Simulation summary

compound & symmetry & case & functional & remark & result \\
\hline
BiSb3Te6 & P1 & V_Te^{0} center (site 2 of 6), 30-atom cell & r²SCAN+D3(BJ) & - & mean outward displacement of first-shell atoms from the defect site -0.172 Å; maximum atomic displacement in the host lattice 0.579 Å \\
HgMg3S3Se & P3m1 & - & HSE03 & - & theoretical min. direct gap 1.967 eV \\
MoSeTe & - & Br substituting for Te (site 1 of 2) in a sheet, 12.5% Br & DFT-PBEsol & doubtful & electron work function 4.71 eV \\
wurtzite AlP & P63mc & (10-10) surface, 16.7 Å film & AM05 & - & EA 3.78 eV \\